Formula; Symmetry; System; measured; Method; Remark; Result
BaMn2Sb2; I4/mmm, tetragonal; -; -; DFT-PBEsol; not the ground state; atomic volume 25 Å³ per atom
CsK3Ta2Cl12; P-4m2; -; -; DFT-PBE; -; "ρ_calc 3.220 g/cc; average nearest-neighbor distance 2.678 Å; a-axis lattice constant 7.239 Å; cell parameter along the c axis 10.21 Å; mean interatomic distance between cesium and its 12 nearest neighbouring atoms 3.666 Å; mean interatomic distance between potassium and its 12 nearest neighbouring atoms 3.604 Å"
GaHg (001); P2_13, cubic; thickness t = 5.7 Å; -; DFT-PBE; -; work function Φ 4.3 eV
HfGe2SiO8; P2, monoclinic; neutral O-site vacancy (VO) (next to 1 Ge, 1 Hf and 1 Si), 24-atom host supercell, chemical potentials taken from the elemental phases; -; DFT (LDA); doubtful: it includes the strain energy of another functional's geometry; formation enthalpy 6.1 eV
Ge2SnN4; I-42d, tetragonal; -; -; DFT-PBEsol; doubtful: it includes the strain energy of another functional's geometry; heat of formation -0.1 eV atom⁻¹
rock-salt lithium chloride (110); Fm-3m, cubic; thickness t = 3.6 Å; bulk LiCl (rock salt, Fm-3m): band gap 9.4 eV (mostly low-temperature values); HSE06@PBE; -; calculated bandgap 6.5 eV
θ-aluminum oxide (100); -; thickness t = 11.5 Å; -; HSEsol; -; ionization potential (IP) 8.3 eV
Mg4S3Te; P3m1, trigonal; I substitutional on Te (ITe), 1 out of 4; -; DFT-PBEsol; -; substitution energy 0.7 eV
Al4Sb3As; P-43m, cubic; -; -; DFT-PBE; -; bulk modulus B0 53 GPa
GaAlWO6 (100); P-42_1m, tetragonal; thickness t = 4.6 Å; -; DFT-PBEsol; doubtful: it includes the strain energy of another functional's geometry; surface energy 1.2 J/m²
Zn4S3Se; Pmm2; As substituting for Se, 1 in 4; -; WC; doubtful: the moment doesn't fit the electron count, so bands are partly filled on this k-mesh; "cell spin magnetic moment 0.702 Bohr magnetons; maximum site-projected spin moment 0.260 Bohr magnetons"
Rb2NaCoF6; Fm-3m, cubic; -; -; PBE+U; -; net spin moment 0.4 μ_B/atom